Q: What does r2SCAN+rVV10 give for H₂O on β-Si₃N₄(0001) with 6.0 Si-H and 6.0 NH per nm² (adsorbed as the whole molecule, 0.67 per square nanometre)?
A: The deformation energy of the surface is 0.17 eV, the E(adsorbate in adsorbed geometry) − E(relaxed free adsorbate) is 0.01 eV, the interaction energy between the deformed adsorbate and the deformed surface is -0.58 eV, the Ec^nl contribution to E_ads is -0.12 eV, the ZPE change on adsorption is 0.08 eV and the highest harmonic wavenumber of the adsorbate is 3852 cm⁻¹.

Q: What does r2SCAN-D4//ωB97X-D3(BJ) give for electron-impact cracking of ClF₅ gas to ClF₄⁺ + F + 2e⁻ (remark: not checked against measurements)?
A: The thermodynamic energy threshold E_thr at 0 K is 13.03 eV.